SrLa4Au5 in P4/mmm
functional: r²SCAN
real permittivity ε′ at 633 nm: -6.9
imaginary part of the dielectric constant at a wavelength of 633 nm: 16

La2PtGe3 in Fmmm
functional: r²SCAN
real permittivity ε′ at 633 nm: 3.2
imaginary part of the dielectric constant at a wavelength of 633 nm: 16

PdVS2 in R-3m
functional: r²SCAN
real permittivity ε′ at 633 nm: 2.9
imaginary part of the dielectric constant at a wavelength of 633 nm: 14

Sc2PtAl8 in P4/mmm
functional: r²SCAN
real permittivity ε′ at 633 nm: 6.1
imaginary part of the dielectric constant at a wavelength of 633 nm: 26

ErRuGa3 in Pm-3m
functional: r²SCAN
real permittivity ε′ at 633 nm: 2.5
imaginary part of the dielectric constant at a wavelength of 633 nm: 26

AuAsTe in Ima2
functional: r²SCAN+rVV10
real permittivity ε′ at 633 nm: 2.1
imaginary part of the dielectric constant at a wavelength of 633 nm: 13

Nb3Ru5B2 in P4/mbm
functional: r²SCAN
real permittivity ε′ at 633 nm: 26
imaginary part of the dielectric constant at a wavelength of 633 nm: 32

YBiS in P4/nmm
functional: r²SCAN+rVV10
real permittivity ε′ at 633 nm: -0.91
imaginary part of the dielectric constant at a wavelength of 633 nm: 0.99